formula & symmetry & system & theory & remark & result \\
\hline
La dopant on the Hf site at the 180° (100) domain wall in orthorhombic Pca2_1 Hf$_{0.5}$Zr$_{0.5}$O$_{2}$ & - & tetragonal displacement pattern kept, in-register polar layers, alternating cation planes normal to c, defect charge state -1, fractional position (0, 0, 0) in the nonpolar parent structure, one defect for every 51 Å² of wall & LDA on r2SCAN+rVV10 geometries & not checked against measurements; the fixed cell favours places midway through a step; uncorrected for its images' field, which can attract the wall & energy of attraction between the defect and the domain wall (negative if they repel) 0.064 eV \\
Mo (molybdenum) & Im$\bar{3}$m & interstitial bromine diffusion, p(Br$_{2}$) = 1 bar, dilute-solution approximation, compound formation neglected & r2SCAN + harmonic transition-state theory & not checked against measurements; the small cell strains the interstitial, raising its energy; the small cell strains the saddle, raising its energy; rough, as the barrier is comparable to kT & base-10 logarithm of the permeability in atoms per meter per second at 100 °C -100.7; base-10 logarithm of the permeability in atoms per meter per second at 400 °C -48.3; base-10 logarithm of the permeability in atoms per meter per second at 800 °C -24.0 \\
a-InGaZnO$_{4}$ cooled at a rate of 270 × 10¹² K/s & - & O atom (bonded to 1 In, 2 Ga and 1 Zn; 2.53 Å from the defect) at an O vacancy holding one H (charge +1; as H on metal; the missing O was bonded to 1 In and 2 Zn; nearest metals Zn at 1.8 Å, In at 2.2 Å, Zn at 2.3 Å, In at 2.8 Å and Ga at 3.1 Å) & LAK on r2SCAN geometries & such values missed their lab check; a learned potential made the glass; includes a lasting rearrangement of the glass & ¹⁷O NMR quadrupolar coupling parameter C_Q 1.71 MHz \\
phenol adsorbed on bare Ir(111) & - & not dissociated, surface concentration 0.98E14 cm-2 & rev-vdW-DF2 & - & shortest adsorbate–surface C–Ir distance 2.18 Å \\
a-TiO$_{2}$ with a surface OH coverage of 4.1 per nm² & - & reaction O-H* + HfCl4 → O-HfCl3* + HCl at a full inhibitor layer of butanethiol (bound by BuSH + OH* → C4H9S* + H2O; 2.7 per nm²), A = 1.46 nm², P = 10 Pa & transition-state theory on optB88-vdW//r2SCAN+rVV10 & not checked against measurements; an unconfirmed saddle; one patch of a glass that a learned potential made; with estimated vibrations & E$_{a}$(from adsorbed state, 250 °C) in the Arrhenius rate law 0.89 eV; log10 of the rate constant from the adsorbed state in s⁻¹ at 250 °C 4.5; decadic logarithm of the reverse reaction rate constant, k in s⁻¹, at 250 °C 11.9; log10 of the reactive sticking probability at 250 °C 0.0 \\
m-Hf$_{0.5}$Zr$_{0.5}$O$_{2}$ (010) slab in vacuum (P21/c, 6 cation layers) & - & interleaved Hf and Zr planes, each face modified by 1 replacement(s) of one O with 2 Cl per 27 Å² cell & r2SCAN+rVV10 & not checked against measurements & cation layer 1–2 spacing (numbering from the higher-E$_{vac}$ side) 2.618 Å; cation layer 2–3 spacing (numbering from the higher-E$_{vac}$ side) 2.605 Å; cation layer 3–4 spacing (numbering from the higher-E$_{vac}$ side) 2.609 Å; cation layer 4–5 spacing (numbering from the higher-E$_{vac}$ side) 2.601 Å; cation layer 5–6 spacing (numbering from the higher-E$_{vac}$ side) 2.672 Å \\
MoO(OH)_ads → MoO$_{2}$_ads + H_ads on silicon-terminated tetragonal MoSi$_{2}$(112) & - & - & r2SCAN+rVV10//rev-vdW-DF2 & the same calculation in rev-vdW-DF2 missed its lab check & activation barrier relative to the adsorbed reactant 1.13 eV \\
transition state of the gas-phase silylation MoH2Cp2 + SiH4 → MoH(SiH3)Cp2 + H2 & - & singlet-state reaction & ωB97X-D3(BJ) & - & forming H–H bond length 1.28 Å; Mayer bond order of the forming H-H bond 0.22 \\
O-deficient site (V_O) with added N close to the a-HfO$_{2}$/a-InGaZn$_{4}$O$_{7}$ interface & - & at a depth of 1.0 Å in amorphous HfO$_{2}$ from interface 1 & TASK & one site in one model; includes a wider rearrangement of the stack; the same calculation in HSE06 missed its lab check & E(+2/+1) − E$_{V}$, with E$_{V}$ of amorphous InGaZn$_{4}$O$_{7}$ 1.09 eV; E(+1/-1) − E$_{V}$, with E$_{V}$ of amorphous InGaZn$_{4}$O$_{7}$ 1.12 eV \\
reaction Rh(EtCp)(CO)2* → Rh(cyclo[C(CHCH3)CHCHCHCH])(CO)2* + H* on Rh(111) & - & - & harmonic transition-state theory on r2SCAN+rVV10//rev-vdW-DF2 & the same calculation in rev-vdW-DF2 missed its lab check on barriers; a ligand is bound by another atom than usual; it probably has a faster way to split; the slab's lower magnetic state isn't used & log₁₀(k_−1/s⁻¹), reverse step, per site with θ = 1 for each reacting adsorbate, T = 300 °C 0.2 \\
gaseous SiOF(OH) & - & name: fluoro(hydroxo)oxosilicon & ωB97M-V without VV10//ωB97X-D3(BJ) & not checked against measurements & mean static electronic polarisability 4.53 Å³ \\
hexagonal gallium mononitride & - & antisite gallium on the nitrogen sublattice ($\mathrm{Ga_{N}}$), Q = -1, S = 1/2, point group ~Cs & DD-PBE0 on HSE06 geometries & - & sum of Ga atomic spin populations 0.67 electrons; sum of N atomic spin populations 0.33 electrons \\
NbC (columbium carbide) & Fm$\bar{3}$m & vacancy-mediated ruthenium diffusion, Nb-site substitutional–vacancy pair, vacancy also on the Nb site & RPBE on r2SCAN geometries & not checked against measurements; the ideal crystal is unstable in this method & binding energy of the solute–vacancy pair (positive values mean binding) 0.20 eV \\
c-boron nitride & - & boron self-interstitial ($\mathrm{B_{i}}$), q = -1 & r²SCAN & such values missed their lab check, which had only other elements & initial-state chemical shift of the boron 1s binding energy for one atom 0.0 Å from the centre of the defect, referenced to the perfect lattice -5.31 eV; B 1s binding-energy shift from the defect-free crystal in the initial-state approximation (average of 2 atoms 1.5 Å from the defect center) -3.16 eV; B 1s binding-energy shift from the defect-free crystal in the initial-state approximation (average of 2 atoms 2.2 Å from the defect center) -1.33 eV; B 1s binding-energy shift from the defect-free crystal in the initial-state approximation (average of 2 atoms 2.5 Å from the defect center) -0.45 eV \\
beta-gallium sesquioxide & C2/m & oxygen-site vacancy ($\mathrm{V_{O}}$), O site, CN = 3 (Ga), d$_{avg}$ = 1.87 Å, M = 1 μB (q = +1), 0 μB (q = 0), metastable at q = +1 & DD-r2SCAN + one-dimensional multiphonon theory with HSE06 coupling & one charge is never the lowest (negative U); the host also self-traps holes; such values missed their lab check badly, and real capture can be far faster & hole capture cross section by direct multiphonon emission at 300 K for the defect in charge state 0 3.2e-20 cm² \\
the reaction SiHCl3* → SiCl3* + H* on Si-terminated IrSi(011) (axes b < a < c) & - & - & optB88-vdW//rev-vdW-DF2 & not checked against measurements & reaction energy at infinite separation of the adsorbed species -1.21 eV \\
a 4-atom In cluster on Cu(111) & - & lowest form found, unreacted with the surface & r2SCAN+rVV10 & this method missed its lab check & energy released per atom when isolated adatoms aggregate into the cluster (positive if exothermic) 0.05 eV; E_(N−1) + E$_{1}$ − E$_{N}$ (adsorbed clusters and isolated adatom) 0.12 eV; average binding energy per atom of the supported cluster, free-atom reference (positive = bound) 2.98 eV; energy cost of dividing into two surface-bound clusters with 2 and 2 atoms 0.22 eV \\
β-trisilicon tetranitride & P6$_{3}$/m & germanium substituting for nitrogen ($\mathrm{Ge_{N}}$), N site, CN = 3 (Si), d$_{avg}$ = 1.73 Å, M = 0 μB (q = +3), 1 μB (q = +2), metastable at q = +3 & DD-r2SCAN & one charge is never the lowest (negative U) & configuration coordinate displacement ΔQ for the +3/+2 transition 4.71 amu^½ Å; peak atomic displacement for the +3/+2 charge-state pair 0.64 Å \\
amorphous In-Ga-Zn oxide (In:Ga:Zn = 1:3:2) & - & Ga atom (bonded to 4 O; 3.75 Å from the defect) at an O vacancy holding one H (charge +1; as H on metal; the missing O was bonded to 2 In, 1 Ga and 1 Zn; nearest metals Ga at 1.7 Å, In at 2.1 Å, In at 2.6 Å, Zn at 2.6 Å and Ga at 3.7 Å) & LAK on r2SCAN geometries & such values missed their lab check; a learned potential made the glass & C_Q (e²qQ/h) of ⁷¹Ga -16.9 MHz \\
cleavage of free SnCl$_{2}$I$_{2}$⁺ into SnCl$_{2}$I and I with the charge retained on the I fragment & - & - & ωB97M-V//ωB97X-D3(BJ) & not checked against measurements & energy change on dissociation at 0 K 2.93 eV \\
alpha-aluminum(III) oxide & - & rhodium in an interstitial position ($\mathrm{Rh_{i}}$), μ$_{tot}$(q = +3) = 0 μB, μ$_{tot}$(q = +2) = 1 μB, q = +3 in a metastable atomic configuration & DD-r2SCAN & such barriers missed their lab check, and real ones can be far lower & ΔE$_{b}$ for hole capture, q = +2 (classical, from potential energy curves along the configuration coordinate) 1.05 eV; hole capture barrier from Marcus theory (initial charge state +2) 0.80 eV \\
amorphous In-Ga-Zn-O (In:Ga:Zn = 2:2:1) & - & O atom (bonded to 1 In, 1 Ga and 1 Zn at 1.88 to 2.04 Å), undefected host, quenched structure no. 6 & r²SCAN & such values missed their lab check; a learned potential made the glass & ¹⁷O NMR quadrupolar coupling parameter C_Q 5.17 MHz; asymmetry parameter of the nuclear quadrupole interaction 0.73 \\
gaseous PCl2(NCO) & - & name: dichloro(isocyanato)phosphine & binary-encounter-Bethe (BEB) theory on Hartree-Fock orbitals with an ωB97M-V threshold & not checked against measurements & total electron-impact ionization cross section at the peak 12.5 Å²; incident electron energy at maximum ionization cross section 79 eV \\
tetragonal (P42/nmc) ZrO2 with Sc on 12.5% of the cation sites and Nb on 12.5% of the cation sites & - & stress-free, one quasi-random Zr24Sc4Nb4O64 cell & GGA-PBEsol & not checked against measurements & shortest pseudocubic lattice parameter 5.049 Å; pseudocubic lattice parameter b$_{pc}$, with a$_{pc}$ ≤ b$_{pc}$ ≤ c$_{pc}$ 5.062 Å; longest pseudocubic lattice parameter 5.166 Å \\